Simulation summary

NiIrW6 (#200), lattice parameters set to Nb6IrNi values; LDA; density of states within about 0.2 eV of the Fermi energy 1.261 states/eV per atom
MoHfSe2Te2 (#164), lattice parameters set to HfZrSe2Te2 values; rVV10; density of states within about 0.2 eV of the Fermi energy 0.433 states/eV per atom
AuIrPdTi (#119); LDA; density of states within about 0.2 eV of the Fermi energy 0.483 states/eV per atom; mean carrier speed at the Fermi energy 4.323 10⁵ m/s
Sn3Ag (#166); PBEsol; density of states within about 0.2 eV of the Fermi energy 0.501 states/eV per atom; mean carrier speed at the Fermi energy 10.31 10⁵ m/s; C11 84.69 GPa; C12 43.50 GPa; C13 56.33 GPa; C33 64.84 GPa
AgPdY2 (#123), biaxially strained by +1% in the (110) plane; r2SCAN; density of states within about 0.2 eV of the Fermi energy 0.725 states/eV per atom; energy difference ΔE with respect to the unstrained lattice 1.502 meV atom⁻¹; ⟨σ∥⟩ (tension positive) 1.107 GPa
PtGeSi (#189); HSE06 (remark: doubtful: this method may have relaxed the cell to another structure than the given one); density of states within about 0.2 eV of the Fermi energy 0.385 states/eV per atom
InPd6Sb (#187); PBEsol; density of states within about 0.2 eV of the Fermi energy 0.381 states/eV per atom; modulus of rigidity (Hill average) 48.01 GPa; Hill Young's modulus EH 132.1 GPa; C11 261.5 GPa; C12 138.0 GPa; C13 127.1 GPa
Ni2B (#140), +2% biaxial strain in (001), no Poisson relaxation; r2SCAN; density of states within about 0.2 eV of the Fermi energy 0.630 states/eV per atom; energy difference ΔE with respect to the unstrained lattice 13.73 meV atom⁻¹; ⟨σ∥⟩ (tension positive) 12.14 GPa
SnInSb (#216); r2SCAN; density of states within about 0.2 eV of the Fermi energy 0.643 states/eV per atom; mean carrier speed at the Fermi energy 9.751 10⁵ m/s
Ti2CSn (#166); r2SCAN+SOC; density of states within about 0.2 eV of the Fermi energy 0.565 states/eV per atom; mean carrier speed at the Fermi energy 4.137 10⁵ m/s
BiSr2Cl2 (#139); HSE06; density of states within about 0.2 eV of the Fermi energy 0.186 states/eV per atom; C11 33.23 GPa; C12 40.12 GPa; C13 12.36 GPa; C33 58.40 GPa; C44 4.14 GPa
GaNi2Pt (#119); HSE06; density of states within about 0.2 eV of the Fermi energy 0.298 states/eV per atom; spin polarization near EF -6.00 %; maximum spin magnetic moment on a single atom 1.060 μB
NbO-type WN, +2% biaxial strain in (001), no Poisson relaxation; r2SCAN; density of states within about 0.2 eV of the Fermi energy 0.272 states/eV per atom; directionally averaged bare plasma frequency 5.312 eV; ab-plane unscreened plasma frequency 5.334 eV; intraband plasma energy for polarisation parallel to the c axis 5.267 eV; (ρλ)_avg over directions 12.17 10⁻¹⁶ Ω m²; ρλ figure of merit for basal-plane transport 12.13 10⁻¹⁶ Ω m²
MoNbTa2C3 (#160); vdW-DF-cx; density of states within about 0.2 eV of the Fermi energy 0.444 states/eV per atom
Rh3Au (#187); HSE03; density of states within about 0.2 eV of the Fermi energy 1.327 states/eV per atom; mean carrier speed at the Fermi energy 3.491 10⁵ m/s
HgNaRbF6 (#149), lattice parameters set to CsNaHgF6 values; WC; density of states within about 0.2 eV of the Fermi energy 1.232 states/eV per atom
In2Ni4Rh2BC (#139); r2SCAN; density of states within about 0.2 eV of the Fermi energy 0.661 states/eV per atom
LaCuO3 (R-3c), +2.4% uniaxial strain along [11-20]; OFR2; density of states within about 0.2 eV of the Fermi energy 0.270 states/eV per atom
TaSn2S3Te3 (#156); rVV10; density of states within about 0.2 eV of the Fermi energy 0.590 states/eV per atom; modulus of rigidity (Hill average) 13.75 GPa; Hill Young's modulus EH 36.48 GPa; C11 73.24 GPa; C12 33.38 GPa; C13 19.24 GPa
MnP-type NiSi, biaxially strained by +3% in the (001) plane; LAK; density of states within about 0.2 eV of the Fermi energy 0.270 states/eV per atom; energy difference ΔE with respect to the unstrained lattice 17.62 meV atom⁻¹; ⟨σ∥⟩ (tension positive) 7.009 GPa
Pb3Ge5 (#38); MN15-L; density of states within about 0.2 eV of the Fermi energy 0.172 states/eV per atom
GaMn2B6 (#166); WC; density of states within about 0.2 eV of the Fermi energy 0.397 states/eV per atom; spin polarization near EF 44.99 %; maximum spin magnetic moment on a single atom 2.328 μB
Nb3Ru (Immm); WC; density of states within about 0.2 eV of the Fermi energy 0.614 states/eV per atom; mean carrier speed at the Fermi energy 5.175 10⁵ m/s; relative energy vs. the P4/mmm polymorph 19.33 meV atom⁻¹
Cu2MgBaSi2 (#164); HSE06; density of states within about 0.2 eV of the Fermi energy 0.391 states/eV per atom